precursor complex in the gas-phase ligand metathesis of HfH2Cl2 with AlH3 giving HfH3Cl and AlH2Cl, singlet by ωB97X-D3(BJ) → scissile Hf–Cl bond distance 2.34 Å, hafnium-chlorine bond order from Mayer analysis for the bond that the reaction breaks 1.14, scissile Al–H bond distance 1.70 Å, aluminum-hydrogen bond order from Mayer analysis for the bond that the reaction breaks 0.54, separation of the hafnium and hydrogen atoms between which the reaction forms a bond 2.04 Å, MBO of the Hf–H bond that forms in the reaction 0.42
the gas-phase reaction HfCp2Cl2 + Si(NH2)4 → Hf(NHSi(NH2)3)Cp2Cl + HCl, second reactant: a molecular model of an amino group; surface modeled: silicon nitride by ωB97X-D3(BJ) → d(Hf-Cl) for the reacting bond of reactant 1 2.41 Å, BO_Mayer(Hf–Cl) of the reacting bond in reactant 1 1.03, q_Hirshfeld(Hf) in the first reactant 0.51 e, d(H–N) of the reacting bond in the second reactant 1.01 Å, H–N Mayer bond order in the second reactant (reacting bond) 0.95